PET-OMat-S (machine-learned potential) predicts that Ta₂NbV₂C₅ (I4/mmm) (remark: without LO-TO splitting) has an ω_max(Γ) of 710 cm-1. HISS gives La13Zn2 (P-1) a DOS near EF (about ±0.4 eV) of 1.071 states/eV per atom. GGA-PBEsol gives the (100) surface plane of Al₆P₅Sb (C2) (17.7 Å film) a surface energy γ of 0.96 J/m2. PET-MAD-S 1.6 (machine-learned potential) gives Al₅In₂P₂As₅ (R3m) an elastic stiffness constant C44 of 31.41 GPa, a polycrystalline Poisson's ratio ν (Hill average) of 0.270 and a hardness (Vickers, empirical estimate) of 5.494 GPa. rev-vdW-DF2 gives Pd₄MgAs₂ (P1) a DOS near EF (about ±0.4 eV) of 0.404 states/eV per atom. PET-OMat-S (machine-learned potential) predicts that the (112̄0) surface plane of ReCsCl₆ (R3̄) (9.3 Å film) has a surface energy γ of 0.03 J/m2. r²SCAN predicts that Sn₂CoFeCu (Pmma) has a DOS near EF (about ±0.4 eV) of 0.629 states/eV per atom, a spin polarisation in the vicinity of the Fermi level of -46.41 % and a largest on-site spin moment of 2.570 μ_B. r²SCAN predicts that Zn₂Ag₃CuSi₂S₈ (P1) has an effective mass of electrons of 0.23 mₑ. optPBE-vdW predicts that substitutional Li on the Zn site (14-fold site) in Zn₃Cu₂Nb (P4/mmm) (1 in 12) has a DOS near EF (about ±0.4 eV) of 0.364 states/eV per atom. GGA-PBEsol gives substitutional S on the P site in AlP (P4₂/mnm) (1 in 32) a theoretical largest energy gap near the Fermi level of 1.624 eV and a theoretical HOMO-LUMO gap of 0.000 eV. Experiment gives undoped AlP (F-43m) a band gap of 2.49 eV (300 K, indirect). HSE12 predicts that substitutional Ge on the In site in InPt₂MgBa (I4̄m2) (1 in 5) has a DOS near EF (about ±0.4 eV) of 0.382 states/eV per atom. GGA-PBEsol gives Ni₁₆AuPd₃V₄ (P4̄3m) an energy of mixing ΔE_mix (reference states: VPdNi₄ and VAuNi₄, both in space group F4̄3m) of -2.978 meV atom⁻¹. HSE predicts that the (11-20) surface of YTaN2 (P63/mmc) (4.7 Å film) has an E_vac − EF of 3.32 eV. LDA predicts that MoV₄Ti (Cmmm) has a theoretical bandgap energy of 0.00 eV. r²SCAN predicts that NiRb₂F₅ (P4/mmm) has a unit-cell edge length a of 5.975 Å and a c-axis lattice parameter of 4.033 Å. HSE predicts that Pt₄La₄Sr (I4/m) (remark: doubtful: it includes the strain energy of another functional's geometry) has a formation energy from the elements of -1.10 eV per atom. GAM predicts that HfTiNi2Si2 (R3m) has a formation energy from the elements of -0.52 eV per atom. PET-OMat-S (machine-learned potential) predicts that Mn₃SiGe (R3̄m) has a bulk modulus of 135 GPa. LDA gives substitutional In on the Ti site in L12 Al₃Ti (1 in 8) (remark: doubtful: it includes the strain energy of another functional's geometry) an energy of substitution of 2.91 eV. PET-OMat-S (machine-learned potential) predicts that the (110) surface plane of Al₃Ru₅Ti₂ (P2/m) (11.1 Å film) has a surface energy γ of 2.53 J/m2. r²SCAN+D4 predicts that ordered Cd₀.₇₅Hg₀.₂₅Se₀.₅Te₀.₅ (Pm) has a theoretical HOMO-LUMO gap of 0.130 eV. GGA-PBEsol gives Ge₆Si₅C (Pmm2) a DOS near EF (about ±0.4 eV) of 0.108 states/eV per atom. GGA-PBEsol predicts that the neutral O interstitial in TiBa₂Se₄ (P2₁/m) (28-atom cell, from the pure elements) has an E_f of -1.53 eV. PET-OMAD-S (machine-learned potential) predicts that neutral antisite Sn on the Zr sublattice (next to 3 C) in Sn₂Zr₄CN (P3̄m1) (32-atom cell, from the pure elements) has an E_f of 3.97 eV.